BEEF-vdW gives La2Fe2GeSi [P4mm] a D(E) averaged from about 0.4 eV below to about 0.4 eV above EF of 0.903 states/eV per atom. TPSS predicts that BaLaPd2As2 [P-3m1] has a D(E) averaged from about 0.4 eV below to about 0.4 eV above EF of 0.344 states/eV per atom. hybrid DFT (HSE06) gives a neutral Ba vacancy in BaAg2InSe4 [I-42m] (32-atom cell) (remark: doubtful: the average over energy may be far from the value at the Fermi level itself, and can even change the other way) a D(E) averaged from about 0.4 eV below to about 0.4 eV above EF of 0.251 states/eV per atom. DFT (r2SCAN) predicts that GaIr3Y2Si4 [No. 21] has a D(E) averaged from about 0.4 eV below to about 0.4 eV above EF of 0.441 states/eV per atom. r2SCAN+rVV10 predicts that Mn substituting for Co (Mn_Co) in CoCaSi [No. 129] (1 in 8) has a D(E) averaged from about 0.4 eV below to about 0.4 eV above EF of 0.597 states/eV per atom. DFT (r2SCAN) predicts that Nb substituting for Mo (site 2 of 4) in TaMo15 [Pm-3m] (1 in 30) has a D(E) averaged from about 0.4 eV below to about 0.4 eV above EF of 0.523 states/eV per atom. optB86b-vdW predicts that Ga2AuPt [No. 26] has a D(E) averaged from about 0.4 eV below to about 0.4 eV above EF of 0.281 states/eV per atom. DFT-PBEsol predicts that neutral H at an interstitial site (H_i) in ordered Ba0.75Sr0.25Mg [No. 123] (32-atom cell) has a D(E) averaged from about 0.4 eV below to about 0.4 eV above EF of 0.917 states/eV per atom. SG4 predicts that a neutral Pd-on-Co antisite defect (Pd_Co) (next to 1 Pd and 6 Te) in NiPdCo2Te6 [No. 146] (30-atom cell) has a D(E) averaged from about 0.4 eV below to about 0.4 eV above EF of 0.646 states/eV per atom. mBEEF predicts that ordered MgIn4.5Ga0.5 [No. 123] has a D(E) averaged from about 0.4 eV below to about 0.4 eV above EF of 0.401 states/eV per atom. DFT-PBEsol predicts that a neutral Ca-on-Zn antisite defect (Ca_Zn) (8-fold site) in Zn6Au3Ca2 [No. 157] (33-atom cell) has a D(E) averaged from about 0.4 eV below to about 0.4 eV above EF of 0.398 states/eV per atom. DFT (r2SCAN) gives P substituting for Te (P_Te) in Y5Te [No. 123] (1 in 4) a D(E) averaged from about 0.4 eV below to about 0.4 eV above EF of 1.310 states/eV per atom. vdW-DF gives a neutral La vacancy (V_La) in BiLaBa [No. 139] (30-atom cell) a D(E) averaged from about 0.4 eV below to about 0.4 eV above EF of 0.978 states/eV per atom. HISS predicts that Pt9TiSc2 [No. 123] has a D(E) averaged from about 0.4 eV below to about 0.4 eV above EF of 0.403 states/eV per atom. DFT-PBEsol gives InAg2Sr5 [No. 69] a D(E) averaged from about 0.4 eV below to about 0.4 eV above EF of 0.807 states/eV per atom. DFT-PBEsol gives ScPt2Ga7 [I4/mmm] a D(E) averaged from about 0.4 eV below to about 0.4 eV above EF of 0.276 states/eV per atom.